With RPBE//r²SCAN+rVV10, we obtain for the reaction Cl(g) → Cl(surface) on initially bare Pd(111), after adsorbing 5.1 Cl per nm² (0.79 nm² cell) (remark: r2SCAN+rVV10 missed its lab check; its electronic state is in doubt; r2SCAN+rVV10's magnetism here may be an artefact) a mean ΔE_rxn from zero up to this coverage of -2.53 eV.